Calculated properties

PBEsol gives a random distribution of Ag on the Ti sublattice of TiSi2 (titanium disilicide) in Fddd, orthorhombic (concentration 36% on the titanium sublattice, 11.9 per 100 sites overall) a Fermi-level DOS per atom of 0.38 states/(eV atom).
r²SCAN on PBEsol geometries predicts that amorphous Co35Ti65 (melt-quenched, begun with parallel moments) (remark: this functional tends to overestimate metals' moments; a learned potential made the glass) has a DOS(E_F) of 0.98 states/(eV atom).
PBEsol on rescaled r²SCAN geometries gives an unsupported 1.75-nm-thick nanosheet with (100) faces, made of CoSi (cobalt monosilicide) in P213, cubic (32-atomic-layer slab, both surfaces Co/Si-terminated and cut 0.87 Å above the next Co/Si layer, ordered H adlayer on the top surface at 5.2 atoms/nm²) (remark: functionals differ widely on its moments) a density of states at the Fermi energy per conductor atom of 0.477 states/(eV atom).
r²SCAN on PBEsol geometries predicts that randomly placed Rh atoms on Cu sites in CuAl2 in I4/mcm (11.9 per 100 lattice sites, or 36% of the Cu sites) has a Fermi-level DOS per atom of 0.37 states/(eV atom).
PBEsol on rescaled r²SCAN geometries gives an unsupported 0.75-nm-thick nanosheet with (101) faces, made of W2N (ditungsten nitride) in I41/amd, tetragonal (12-atomic-layer slab, W-terminated on both sides, each cut 0.94 Å above the next N/W layer) (remark: functionals differ widely on its moments) a Fermi-level DOS per atom of 0.567 states/(eV atom).
PBEsol predicts that randomly placed Pd atoms on Rh sites in Rh in Fm-3m (25.0 per 100 lattice sites) has a Fermi-level DOS per atom of 1.5 states/(eV atom).
PBEsol on rescaled r²SCAN geometries gives an unsupported 0.44-nm-thick nanosheet with (10-10) faces, made of Pd2Al3 in P-3m1, trigonal (4-layer slab, Al-terminated on both sides) a Fermi-level DOS per atom of 0.416 states/(eV atom).
r²SCAN on PBEsol geometries gives a random distribution of Re on the Al sublattice of Al3Sc (scandium trialuminide) in Pm-3m, cubic (concentration 16% on the aluminum sublattice, 12.0 per 100 sites overall) a Fermi-level DOS per atom of 0.41 states/(eV atom).
LDA on PBEsol geometries predicts that a random distribution of S on the Si sublattice of NiSi (nickel monosilicide) in Pnma, orthorhombic (concentration 24% on the silicon sublattice, 12.0 per 100 sites overall) has a Fermi-level DOS per atom of 0.41 states/(eV atom).
r2SCAN predicts that an unsupported 1-nm-thick nanosheet with (0001) faces, made of Cu2Al3 in P-3m1, trigonal (10-atomic-layer slab, Al-terminated on both sides, unrelaxed spacing of 0.95 Å to the subsurface Cu layer) has a Fermi-level DOS per atom of 0.447 states/(eV atom).